We ran r²SCAN on Ti2ReN (R-3m) and found that its net magnetization is 0.0 Bohr magnetons per atom.
When rhombohedral Ta3C2 (R-3m) is calculated with r²SCAN, the D_calc is 14.81 g cm⁻³, the decomposition energy (negative if stable) is 3 meV atom⁻¹, the cohesive energy Ec is 8.53 eV atom⁻¹ and the density of states at the Fermi level is 0.24 per eV per atom.
When the Sn–InAs(001) interface is calculated with r2SCAN with HSE06 band edges (remark: this method failed a lab check: a barrier's change between two contacts on one III–V crystal; this method failed a lab check: a barrier's change between two nitrides or other such compounds on Si or Ge), the Ec − EF at the interface is -0.759 eV and the EF − Ev at the interface is 1.01 eV.
We ran r2SCAN+rVV10 on P-3m1 Ag2F(10-10) on R-3c Al2O3(11-23) (remark: this method failed a lab check: work of separation) and found that its ideal work of separation is 1.69 J/m^2.
We ran r2SCAN+rVV10 on Fd-3m Si(111) with a P4_12_12 SiO2(101) overlayer and found that its ideal work of separation is 2.54 J/m^2, its closest atomic contact across the interface is 1.65 Å and its interface dipole potential is 2.44 eV.
When tetragonal manganese monoboride (I4_1/amd) is calculated with r²SCAN, the misfit strain for the best symmetry-preserving match to InP(001) is 0.3 %, the minimum matching area on InP(001) within 2% lattice mismatch is 17 Å², the misfit strain ε on the InP(001) substrate (optimal simple match with symmetry preserved) is 0.3 % and the epitaxial strain on InP(001) (best simple match) is 0.3 %.
We ran r²SCAN on monoclinic Li3Zn2Be8B3O16 (010) (Pc) and found that its ionisation energy is 6.2 eV.
When P3121 AlPO4(0001) on P63/m AcBr3(10-10) is calculated with r2SCAN+rVV10 with HSE06 band edges, the VBO (film − the substrate) is -1.88 eV and the CBO (film − the substrate) is 1.04 eV.
When amorphous SiO2/HfO2 with a mixed-oxide dipole layer (50% Li, 50% Y) is calculated with r²SCAN (remark: a learned potential made the glass), the threshold voltage shift is -0.750 V, the extra thickness is 1.73 Å and the energy relative to the crystalline oxide, normalised per cation is -0.354 eV.
We ran r2SCAN+rVV10 on Pm-3m RbMnF3(100) on Pm-3m KMnF3(100) and found that its ideal work of separation is 1.16 J/m^2, its closest atomic contact across the interface is 2.08 Å and its interface dipole potential is 0.758 eV.
We ran r2SCAN+rVV10 with HSE06 band edges on P4_2/mnm IrO2(100) on a Fd-3m Ca2Ta2O7(110) substrate (remark: this method failed a lab check: a barrier's change between two metals on one substrate) and found that its Ec − EF at the interface is 2.55 eV and its EF − Ev at the interface is 1.16 eV.
We ran r²SCAN on orthorhombic aluminum tantalate (Pbcn) and found that its shear modulus of elasticity is 143 GPa and its E is 363 GPa.